DFT results

Formula & Symmetry & Theory & Result & measured \\
\hline
hexagonal MoGe$_{2}$ & P6$_{2}$22 & r²SCAN & crystallographic density D$_{x}$ 8.881 g/cc; avg. NN distance r$_{NN}$ 2.647 Å; unit cell dimension a 4.806 Å; cell length c 6.765 Å; mean bond length between the Mo site and its 10 nearest neighbours 2.724 Å & MoGe2 (β, MoSi2 type, I4/mmm): density = 8.91 g/cm³ (X-ray) \\
cubic Laves phase ZrCr$_{2}$ & - & r²SCAN & crystallographic density D$_{x}$ 7.219 g/cc; avg. NN distance r$_{NN}$ 2.658 Å; unit cell dimension a 7.109 Å; mean bond length between the Zr site and its 16 nearest neighbours 2.980 Å & a = 7.207 Å (C15 Cu2Mg type, high-temperature phase); ZrCr2 (phase not stated): density = 6.8 g/cm³ \\